First-principles data

clean Ru(0001), I atom (bonded to Hf, and to 3 Ru of the surface; one of 2 alike) of intact adsorbed HfI4, coverage = 0.99/nm2 by r2SCAN ΔSCF on r2SCAN+rVV10 geometries (remark: not checked against measurements; partly dissociated, with a bond stretched by over 18%) → ΔEB(I 3d5/2) relative to Hf-bonded I in HfI4 gas with the surface's pre-adsorption work function added -0.94 eV, I 3d5/2 XPS shift due to initial-state effects, relative to Hf-bound I in HfI4 vapor, after adding the work function of the surface without adsorbate 1.66 eV, final-state contribution to the I 3d5/2 core-level shift relative to I bonded to Hf in gas-phase HfI4, with the work function of the adsorbate-free surface added -2.60 eV
non-crystalline SiO2 carrying 4.1 Si-CH3 terminations per nm² of surface, I atom (bonded to Hf; one of 4 alike) of intact adsorbed HfI4, coverage = 0.69/nm2 by r2SCAN ΔSCF on r2SCAN+rVV10 geometries (remark: not checked against measurements; one small patch, and a learned potential made the glass; at best metastable, as a reacted form is lower) → I 3d5/2 core-level shift (CLS) from the line of I bound to Hf in gas-phase HfI4 -2.51 eV, initial-state contribution to the iodine 3d5/2 chemical shift from iodine bonded to hafnium in HfI4 vapour -1.81 eV, electronic relaxation part of the iodine 3d5/2 XPS shift, referenced to I attached to Hf in HfI4 vapour -0.70 eV
clean Si(100)-p(2×2) surface with asymmetric dimers, I atom (in I3Ti; bonded to Ti) of reacted TiI4 (split into I3Ti (on Si) and I (on Si)), coverage = 0.85/nm2 by HSE06 ΔSCF on r2SCAN+rVV10 geometries (remark: not checked against measurements; other products may be lower; less sure, as electrons probably drifted into a level that the hole pulls down) → core-level I 3d5/2 binding-energy shift (relative to I bonded to Ti in gaseous titanium tetraiodide) -1.57 eV
Mo(110), with half a layer of O in threefold hollows (2×1), I atom (bonded to C, and to 2 Mo of the surface) of intact adsorbed EtI, coverage 0.89 per nm² by RPBE ΔSCF on r2SCAN+rVV10 geometries (remark: not checked against measurements) → core-level I 3d5/2 binding-energy shift (relative to I bonded to C in gaseous EtI, after adding the adsorbate-free surface's work function) -0.91 eV
a-Al2O3 (7.2 OH/nm²), I atom (in a molecule with no bond to the surface; accepting 2 H bonds from O) of intact adsorbed SiH2I2, coverage = 0.90/nm2 by PBEsol ΔSCF on r2SCAN+rVV10 geometries (remark: not checked against measurements; one small patch, and a learned potential made the glass; the surface is metastable, as it has a lower form; partly dissociated, with a bond stretched by over 18%; a bond of the surface opens) → I 3d5/2 core-level shift (CLS) from the line of I bound to Si in gas-phase SiH2I2 -2.88 eV
clean Cu(111), I atom (in ISi; bonded to Si) of reacted SiI4 (split into ISi (on Cu) and 3 × I (on Cu)), coverage = 1.14/nm2 by RPBE ΔSCF on r2SCAN+rVV10 geometries (remark: not checked against measurements; other products may be lower; a charge-transfer final state, so the main line may lie higher) → ΔEB(I 3d5/2) relative to Si-bonded I in SiI4 gas with the surface's pre-adsorption work function added -2.17 eV